Calculated properties

When the reaction O-H* + MoO2Cl2 → O-MoO2Cl* + HCl at a full inhibitor layer of (dimethylamino)trimethylsilane (bound by SiMe3(NMe2) + H* → SiC3H9* + C2H7N; 0.7 per nm²) on methylated amorphous SiO2 with 2.8 × 10¹⁴ Si-CH3/cm² and 1.4 × 10¹⁴ OH/cm² (SiOCH model) (lateral cell area 1.45 nm², under 10 Pa of gas) is calculated with transition-state theory on ωB97M-V//r2SCAN+rVV10 (remark: not checked against measurements; one patch of a glass that a learned potential made; the slab may have a lower form; with estimated vibrations), the base-10 logarithm of the per-site net rate in s⁻¹ at 250 °C, assuming no competing reactions is -6.5, the base-10 logarithm of the per-site net rate in s⁻¹ at 400 °C, assuming no competing reactions is -5.0 and the base-10 logarithm of the per-site net rate in s⁻¹ at 550 °C, assuming no competing reactions is -4.1.
We ran transition-state theory on ωB97M-V//r2SCAN+rVV10 on the reaction [CHO2]* + MoO2Cl2 → Cl* + [CHO2]MoO2Cl at a full inhibitor layer of HCOOH (bound by HCOOH + NH2* → CHO2* + NH3; 4.3 per nm²), less one molecule per cell, on amorphous Si3N4 with surface densities of 4.3 NH2 and 4.3 NH per nm² (lateral cell area 1.16 nm², under 10 Pa of gas) (remark: not checked against measurements; an unconfirmed saddle; its edge-sharing tetrahedra may be unusually reactive; one patch of a glass that a learned potential made; the separated products may be too high; the slab has a lower form; with estimated vibrations) and found that its base-10 logarithm of the per-site net rate in s⁻¹ at 250 °C, assuming no competing reactions is -5.6, its base-10 logarithm of the per-site net rate in s⁻¹ at 400 °C, assuming no competing reactions is -4.3 and its base-10 logarithm of the per-site net rate in s⁻¹ at 550 °C, assuming no competing reactions is -3.4.
We ran transition-state theory on optB88-vdW//r2SCAN+rVV10 on the reaction [C6H5N]H* + Mo(NMe2)4 → [C6H5N]Mo(NMe2)3* + HNMe2 (Mo(NMe2)4 = tetrakis(dimethylamido)molybdenum) at a full inhibitor layer of aniline (bound by aniline → C6H6N* + ½ H2; 2.6 per nm²) on bare (110) face of molybdenum (lateral cell area 1.54 nm², under 10 Pa of gas) (remark: not checked against measurements; with estimated vibrations) and found that its base-10 logarithm of the per-site net rate in s⁻¹ at 150 °C, assuming no competing reactions is -14.5, its base-10 logarithm of the per-site net rate in s⁻¹ at 250 °C, assuming no competing reactions is -12.7 and its base-10 logarithm of the per-site net rate in s⁻¹ at 350 °C, assuming no competing reactions is -11.5.
We ran transition-state theory on optB88-vdW//r2SCAN+rVV10 on the reaction CoCp(CO)2 → C7H4CoO2* + H* (by C-H scission; CoCp(CO)2 = dicarbonyl(cyclopentadienyl)cobalt) at a full inhibitor layer of butanethiol (bound by BuSH → C4H9S* + ½ H2; 5.7 per nm²), less one molecule per cell, on bare (0001) face of ruthenium (lateral cell area 1.57 nm², under 10 Pa of gas) (remark: not checked against measurements; assumes that the H is carried off; with estimated vibrations) and found that its base-10 logarithm of the per-site net rate in s⁻¹ at 150 °C, assuming no competing reactions is -3.8, its base-10 logarithm of the per-site net rate in s⁻¹ at 250 °C, assuming no competing reactions is -3.4 and its base-10 logarithm of the per-site net rate in s⁻¹ at 350 °C, assuming no competing reactions is -3.1.
We ran transition-state theory on optB88-vdW//r2SCAN+rVV10 on the reaction C4H7O2* + H* → C3H8 + CO2* at a full inhibitor layer of butanoic acid (bound by nPrCOOH + OH* → C4H7O2* + H2O; 4.5 per nm²) on amorphous Al2O3 surface with an OH density of 7.2 nm⁻² (A = 1.11 nm² per cell) (remark: r2SCAN+rVV10 missed its lab check on layers' densities and losses; a product that is written as adsorbed lies loose; one patch of a glass that a learned potential made; other bonds change too; the loss may only thin the layer; the slab has a lower form; with estimated vibrations) and found that its base-10 logarithm of the per-site net rate in s⁻¹ at 150 °C, assuming no competing reactions is -14.8, its base-10 logarithm of the per-site net rate in s⁻¹ at 250 °C, assuming no competing reactions is -9.4, its base-10 logarithm of the per-site net rate in s⁻¹ at 350 °C, assuming no competing reactions is -5.8 and its base-10 logarithm of the per-site net rate in s⁻¹ at 450 °C, assuming no competing reactions is -3.2.
When the reaction HfCp(OMe)3 → Hf(C5H5)(OMe)2* + OMe* (HfCp(OMe)3 = (cyclopentadienyl)trimethoxohafnium) on amorphous HfO2 surface with an OH density of 6.7 nm⁻² (lateral cell area 1.19 nm², under 10 Pa of gas) is calculated with transition-state theory on optB88-vdW//r2SCAN+rVV10 (remark: r2SCAN+rVV10 missed its lab check on sticking probabilities; a lower path may exist; one patch of a glass that a learned potential made; the product can fall back, so it assumes a further step that takes 1 s; with estimated vibrations), the base-10 logarithm of the per-site net rate in s⁻¹ at 150 °C, assuming no competing reactions is -3.4, the base-10 logarithm of the per-site net rate in s⁻¹ at 250 °C, assuming no competing reactions is -2.7, the base-10 logarithm of the per-site net rate in s⁻¹ at 350 °C, assuming no competing reactions is -2.5 and the base-10 logarithm of the per-site net rate in s⁻¹ at 450 °C, assuming no competing reactions is -4.8.
When the reaction [C4H9S]* + Mo(PhEt)2 → [C4H9S]Mo(PhEt)* + PhEt (Mo(PhEt)2 = bis(ethylbenzene)molybdenum) at a full inhibitor layer of butanethiol (bound by BuSH → C4H9S* + ½ H2; 5.6 per nm²), less one molecule per cell, on clean (100) surface of TiN (lateral cell area 1.78 nm², under 10 Pa of gas) is calculated with transition-state theory on optB88-vdW//r2SCAN+rVV10 (remark: not checked against measurements; a product has no bond to the surface, and might desorb; a structure isn't fully relaxed; from a constrained structure, not a true saddle; its electronic state is in doubt; the reference layer relaxed to a lower form; with estimated vibrations), the base-10 logarithm of the per-site net rate in s⁻¹ at 150 °C, assuming no competing reactions is -32.7, the base-10 logarithm of the per-site net rate in s⁻¹ at 250 °C, assuming no competing reactions is -26.8 and the base-10 logarithm of the per-site net rate in s⁻¹ at 350 °C, assuming no competing reactions is -22.7.
When the reaction HfCp(NMe2)3 → Hf(C5H5)(NMe2)2* + NMe2* (HfCp(NMe2)3 = (cyclopentadienyl)tris(dimethylamido)hafnium) at a full inhibitor layer of HCOOH (bound by HCOOH → CHO2* + ½ H2; 6.7 per nm²) on bare (111) face of copper (lateral cell area 1.48 nm², under 10 Pa of gas) is calculated with transition-state theory on r2SCAN+rVV10 (remark: not checked against measurements; a lower path may exist; a surface atom is drawn up, over an unknown barrier; from a constrained structure, not a true saddle; the final products' energy is unknown; the inhibitors move aside, over an unknown barrier; with estimated vibrations), the base-10 logarithm of the per-site net rate in s⁻¹ at 150 °C, assuming no competing reactions is -22.6, the base-10 logarithm of the per-site net rate in s⁻¹ at 250 °C, assuming no competing reactions is -19.3 and the base-10 logarithm of the per-site net rate in s⁻¹ at 350 °C, assuming no competing reactions is -17.1.
When the reaction Mo(NtBu)2(NMe2)2 → Mo(NtBu)2(NMe2)* + NMe2* (with further changes of bonds; Mo(NtBu)2(NMe2)2 = bis(tert-butylimido)bis(dimethylamido)molybdenum) on Cu2O(100) with 5.6 bridging OH per nm² (a model of copper's native oxide) (1.43 nm² cell, gas at 10 Pa) is calculated with transition-state theory on optB88-vdW//r2SCAN+rVV10 (remark: r2SCAN+rVV10 missed its lab check on sticking probabilities; a lower path may exist; other bonds change too; the product can fall back, so it assumes a further step that takes 1 s; with estimated vibrations), the base-10 logarithm of the per-site net rate in s⁻¹ at 150 °C, assuming no competing reactions is -3.0, the base-10 logarithm of the per-site net rate in s⁻¹ at 250 °C, assuming no competing reactions is -3.6, the base-10 logarithm of the per-site net rate in s⁻¹ at 350 °C, assuming no competing reactions is -4.3 and the base-10 logarithm of the per-site net rate in s⁻¹ at 450 °C, assuming no competing reactions is -6.1.
When the reaction BuNH2 → C4H10N* + H* (by N-H scission; BuNH2 = butylamine) on bare (110) face of tungsten (lateral cell area 1.13 nm², under 10 Pa of gas) is calculated with transition-state theory on rev-vdW-DF2//r2SCAN+rVV10 (remark: this method missed its lab check on sticking probabilities; with estimated vibrations), the base-10 logarithm of the per-site net rate in s⁻¹ at 150 °C, assuming no competing reactions is 3.3, the base-10 logarithm of the per-site net rate in s⁻¹ at 250 °C, assuming no competing reactions is 4.3, the base-10 logarithm of the per-site net rate in s⁻¹ at 350 °C, assuming no competing reactions is 4.3 and the base-10 logarithm of the per-site net rate in s⁻¹ at 450 °C, assuming no competing reactions is 3.8.